ferroelectric orthorhombic hafnium oxide, Ti–O complex (Ti<sub>Hf</sub>–O<sub>i</sub>), charge -1, spin 1/2, about C1 symmetry, nucleus: Hf with 8 O at 2.08 to 2.46 Å, 2.09 Å from the atom with the most spin by PBEsol on HSE06 geometries (remark: this charge is never the stable one; the electron may be partly the host's own) → net unpaired spin inside the atomic Voronoi polyhedron -0.008 electrons